crystal  functional  remark  result
WN(10$\bar{1}$0) grown on orthorhombic SrZrO$_3$(010)  r²SCAN+rVV10  this method failed a lab check: work of separation  work of separation per unit area 1.72 J/m^2
cubic CdS(110) grown on Ba$_4$Ta$_2$O$_9$(10$\bar{1}$0)  r²SCAN+rVV10  -  work of separation per unit area 0.656 J/m^2; minimum atom–atom distance between film and substrate 2.16 Å; potential step due to the interface dipole 1.90 eV
KZnF$_3$(100) grown on BaSnO$_3$(100)  r²SCAN+rVV10  -  work of separation per unit area 2.18 J/m^2; minimum atom–atom distance between film and substrate 1.93 Å; potential step due to the interface dipole 1.68 eV
Co$_2$MnGe(110) grown on Ir(110)  r²SCAN+rVV10  -  work of separation per unit area 4.79 J/m^2; minimum atom–atom distance between film and substrate 2.50 Å; contact potential -0.415 eV
Na$_2$PtO$_2$(011) grown on hexagonal MoTe$_2$(0001)  r²SCAN+rVV10  -  work of separation per unit area 0.430 J/m^2; minimum atom–atom distance between film and substrate 3.24 Å; potential step due to the interface dipole -1.89 eV
LaH$_2$(111) grown on WTe$_2$(001)  r²SCAN+rVV10  -  work of separation per unit area 1.10 J/m^2; minimum atom–atom distance between film and substrate 3.16 Å; contact potential -2.17 eV
InOF(101) grown on KDyS$_2$(10$\bar{1}$4)  r²SCAN+rVV10  -  work of separation per unit area 0.788 J/m^2; minimum atom–atom distance between film and substrate 2.22 Å; potential step due to the interface dipole 0.677 eV
Cr(110) on MoC(10$\bar{1}$0) (tungsten carbide structure)  r²SCAN+rVV10  -  interface separation energy 5.40 J/m^2; W$_{ad}$ (capped at 2γ_metal) 5.40 J/m^2; angle of contact 43.6 degrees; interface distance d$_{int}$ 1.56 Å
Tl(0001) grown on In$_5$Cl$_9$(10$\bar{1}$1)  r²SCAN+rVV10  this method failed a lab check: work of separation  work of separation per unit area 0.228 J/m^2
V$_3$Sb(100) grown on GeS(001)  r²SCAN+rVV10  this method failed a lab check: work of separation  work of separation per unit area 2.44 J/m^2
Pna21 ZnGeN2(100) on P63mc BeO(10-10)  r²SCAN+rVV10  -  work of separation per unit area 0.869 J/m^2; minimum atom–atom distance between film and substrate 1.78 Å; potential step due to the interface dipole 0.248 eV
Sr$_4$P$_2$O(001) grown on BaSe(100), fit 2  r²SCAN+rVV10  -  work of separation per unit area 0.407 J/m^2; minimum atom–atom distance between film and substrate 3.09 Å; potential step due to the interface dipole 0.339 eV
Ca(110) grown on ScAl$_3$N$_4$(010) [wurtzite (11-20)]  r²SCAN+rVV10  this method failed a lab check: work of separation  work of separation per unit area 1.49 J/m^2
CrO$_2$(100) grown on Sb(0001)  r²SCAN+rVV10  -  work of separation per unit area 1.01 J/m^2; minimum atom–atom distance between film and substrate 1.97 Å; contact potential 2.05 eV
Ca$_2$Sn(001) grown on Ag$_2$BaGeS$_4$(110), fit 2  r²SCAN+rVV10  -  work of separation per unit area 1.99 J/m^2; minimum atom–atom distance between film and substrate 2.56 Å; potential step due to the interface dipole -0.931 eV
LaGaO$_3$(001) grown on Si(110)  r²SCAN+rVV10  -  work of separation per unit area 1.92 J/m^2; minimum atom–atom distance between film and substrate 1.75 Å; potential step due to the interface dipole -2.11 eV